Simulation summary

- α-alumina, fluorine on the oxygen site next to nitrogen on the oxygen site, charge +1, spin 1/2, about C1 symmetry, nucleus: Al with 5 O at 1.82 to 2.03 Å and 1 N at 2.10 Å, 2.1 Å from the atom with the most spin: r2SCAN on HSE06 geometries (remark: the isotropic part lacks core polarization) isotropic ²⁷Al HFCC 6.46 MHz, ²⁷Al dipolar hyperfine coupling b (A_∥ = a_iso + 2b) 4.18 MHz